Computed values

## TaMoCo (space group Ima2)
DFT-r2SCAN results
reflectance at 450 nm: 57 %
reflectance at 550 nm: 61 %
reflectance at 633 nm: 64 %
reflectance at 650 nm: 63 %

## Ag1 Au4 Ca3 (space group No. 123)
DFT-r2SCAN results
closest Ag–Au contact distance: 3.02 Å
closest Ca–Au contact distance: 3.02 Å

## Dy5 P12 Ru19 (space group No. 189)
DFT-r2SCAN results
bulk modulus B_0: 225 GPa

## Na4CdTeO6 (space group C2)
DFT-r2SCAN results
electron effective mass at 3° from the c axis: 0.41 m_0
electron mass transverse to that direction: 0.38 m_0

## Cd2 F6 Hg1 (space group No. 136)
r2SCAN shifted to the HSE06 gap results
n_∞: 1.58
electronic part of the relative permittivity (ε_el): 2.51
589 nm refractive index: 1.60
optical anisotropy Δn in the long-wavelength limit: 0.028
589 nm birefringence: 0.028
Abbe's number: 43

## P2 S3 Sc6 Zn1 (space group No. 12)
DFT-r2SCAN results
average Sc Bader charge: 1.63 e
average Zn Bader charge: -1.49 e
average P Bader charge: -1.87 e
average S Bader charge: -1.52 e

## B4 Mo3 O12 Pm1 (space group No. 155)
r2SCAN+U results
total magnetic moment μ_tot excluding 4f electrons: 0.00 μB per formula unit

## Lu2Sn2O7 (space group Fd-3m)
r2SCAN shifted to the HSE06 gap results
n_∞: 1.96
electronic part of the relative permittivity (ε_el): 3.85
589 nm refractive index: 1.99
Abbe's number: 43
direct absorption edge (α = 1 μm⁻¹): 4.89 eV
computed absorption edge offset above E_g: 0.47 eV